Calculated properties

The O_{i} defect in cassiterite (tin dioxide) (defect charge of 0) was studied in r2SCAN, where its Sn Bader charge (one atom, 2.7 Å from the defect center) equals 2.58 e, its avg. Bader charge (2 O sites, 2.8 Å from defect center) equals -1.29 e, its avg. Bader charge (4 O sites, 2.9 Å from defect center) equals -1.28 e, its Sn Bader charge (one atom, 3.1 Å from the defect center) equals 2.58 e, its O Bader charge (one atom, 3.2 Å from the defect center) equals -1.28 e and its Sn Bader charge (one atom, 3.4 Å from the defect center) equals 2.57 e. Sn substituting for In at the I1 intrinsic stacking fault on (0001) in InN (indium nitride) in P63mc, no. 186 (defect charge of +1) was studied in r2SCAN, where its QTAIM charge of Sn in the site adjacent to the fault plane equals 1.99 e, its distance between tin and its closest atom, for Sn on the site nearest the fault plane equals 2.087 Å, its net atomic charge of Sn from Bader analysis, far from the fault equals 2.00 e and its nearest-neighbor distance of Sn far from the fault equals 2.087 Å. Within r2SCAN on r2SCAN+rVV10 geometries, a Sn atom (in C8H25N4Sn; bonded to 4 N, and to 2 O of the surface) of reacted Sn(NMe2)4 (turned into C8H25N4Sn (with H from the slab, on Hf and O)) on HfO2 (amorphous, 6.7 surface OH per nm²) (adsorbed at an areal density of 0.84/nm²) (remark: one small patch, and a learned potential made the glass; other products may be lower) is found to have a ground-state Bader charge of Sn of 2.30 e, an atoms-in-molecules (AIM) charge on Sn with the core vacancy present and its charge counted of 2.52 e and an increase in the adsorbate's Bader electron population with the core hole (an overestimate of the charge transfer) of 0.23. Within r2SCAN, the Vac_{Sn} defect in tetragonal tin monoxide (charge -2, atom: Sn with 4 O at 2.12 to 2.33 Å, 3.5 Å from the defect) is found to have a ground-state Bader charge of Sn of 1.32 e and a Δq_Bader(Sn) relative to the pristine bulk of 0.00 e. one Sn atom on free-standing monolayer 1H-MoS2 with O in place of one S of the upper face (where it lands from below) was studied in r2SCAN+rVV10, where its Bader charge on the Sn atom equals 0.38 e, its atomic moment of tin by Hirshfeld analysis equals 1.28 μB, its total magnetization equals 2 μB and its minimum Sn–S distance equals 2.50 Å. Sn replacing Ru at the coherent twin interface with (10-11) twin plane in Ru (ruthenium) in P63/mmc, no. 194 was studied in r2SCAN, where its Bader charge of Sn on the tighter site in the fault plane equals 0.59 e, its Sn nearest-neighbour distance at the tighter fault-plane site equals 2.621 Å, its net atomic charge of Sn from Bader analysis, far from the fault equals 0.63 e, its nearest-neighbor distance of Sn far from the fault equals 2.716 Å and its relaxation volume far from the fault equals 6.0 Å3.